{"formula": "As2Cu9S12Sb", "sg": "I-42m", "xc": "DFT (r2SCAN)", "nearest neighbours (As–S) [Å]": 2.27, "nearest neighbours (Cu–S) [Å]": 2.27, "nearest neighbours (Sb–S) [Å]": 2.42}